Computed values

O vacancy next to 2 substitutional N on 2 neighboring O sites, near the interface of amorphous HfO$_{2}$ on amorphous In$_{2}$O$_{3}$, within non-crystalline In$_{2}$O$_{3}$, 6.5 Å from interface no. 1; HSE (remark: one site in one model; one charge is only metastable; the glass itself may hold the carrier; involves a charge at which two N have bonded as N2 or its anion; the defect moves or rebonds away from this site; includes a wider rearrangement of the stack; this method missed its lab check); transition level above valence band of amorphous In2O3 (+6/+5): 2.24 eV; transition level above valence band of amorphous In2O3 (+5/+4): 2.32 eV